We ran r2SCAN meta-GGA on vacancy-trapped hydrogen in Ta (tantalum) in #136 (lowest in energy of the symmetry-distinct Ta sites, H–Ta coordination number 4) and found that its Bader charge of H is -0.60 e and its Bader volume of H is 6.0 Å³.